Computed values

| compound | symmetry | system | theory | remark | cleavage energy Ecl [J m-2] |
|---|---|---|---|---|---|
| 1T-TiSe2 | - | two-dimensional (2D) nanosheet, 4-layer | PBE+D3(BJ) | - | 0.62 |
| VSSe | P63mc, #186 | two-dimensional (2D) nanosheet, 1-layer | PBE+D3(BJ) | doubtful | 0.61 |